compound, space group, case, experimental value, theory, remark, result
HfS3, "P21/m, No. 11", "atomically thin sheet, 2 layers", -, PBE+D3(BJ), -, ionization energy 5.9 eV
YNi2P2, "I4/mmm, No. 139", "(100) surface, 7.7 Å film", -, DFT-PBEsol, -, mean distance to the nearest neighbour 2.320 Å; distance between the film's outermost nuclei 5.949 Å; shortest distance between two atoms 2.164 Å
BiSbTe3, P2/m, "sheet, 1 layer", -, optB88-vdW, -, electron affinity 4.5 eV
SnSb2S2Te2, "R3m, No. 160", "atomically thin sheet, 2 layers", -, hybrid DFT (HSE06), "doubtful: the step to a band edge, which was taken from another method's bands, may not hold here", ionization energy 4.3 eV
InGaSe2, Cm, "sheet, 2 layers", -, PBEsol+D3, -, cleavage energy 0.6 J/m²
Sc3InN4, "R-3m, No. 166", "(11-20) surface, 4.8 Å film", -, DFT-PBEsol, -, mean distance to the nearest neighbour 2.168 Å; distance between the film's outermost nuclei 3.319 Å; shortest distance between two atoms 2.058 Å
2H-AlP, -, "point defect As_P, 1 in 18", undoped AlP (F-43m): band gap 2.43 eV, DFT-PBE, -, calculated widest gap near the Fermi level 1.931 eV; calculated gap between filled and empty levels 1.931 eV
LaYTa2O8, "P2, No. 3", "point defect Nb_Ta (site 2 of 2), 1 in 4", -, HSE06@PBE, -, calculated widest gap near the Fermi level 5.646 eV; calculated gap between filled and empty levels 5.646 eV